Calculated properties

Compound	Symmetry	System	Method	Remark	Result
Y3GeTe2	C2/m	substitutional chlorine on the tellurium site (Cl_Te) (site 1 of 3), substituted fraction x = 1/12	DFT (r2SCAN)	-	density of states N(E) averaged over approximately E_F ± 0.4 eV 0.344 states/eV per atom
NbTeSe	Cm	-	HSE06+D3(BJ)	-	theoretical energy band gap 0.00 eV
Ti5VAg8	Cmmm	-	PBEsol+DMFT	not the ground state	maximum long-time d-shell magnetic moment in the paramagnetic phase 2.985 μB; max. instantaneous d moment 3.264 μB
Zn2GaPN4	I-4	(100) surface plane, t_film = 6.7 Å	hybrid DFT (HSE06)	doubtful: the cell's symmetry or starting geometry may have kept it from a lower structure	ionization potential (IP) 6.67 eV
Sr-Pd compound SrPd	C2/m	-	DFT-PBEsol	-	lattice parameter along the a axis 7.721 Å; unit-cell edge length b 4.458 Å; c 7.986 Å; calculated density 4.948 g/cc; average nearest-neighbour interatomic distance 2.877 Å; average distance from Pd to its 3 nearest neighbors 2.574 Å
Cs2Tl3I2Br3	C2/m	-	TASK	-	theoretical energy band gap 4.49 eV
Pd-Sn compound Pd5Sn	Cmmm	(100) surface plane, t_film = 8.0 Å	DFT (LDA)	-	work function φ 5.22 eV
neptunyl difluoride	R-3m	2D form, 1 monolayer	r²SCAN+D3(BJ)	-	largest local spin magnetic moment μ_spin 0.750 μB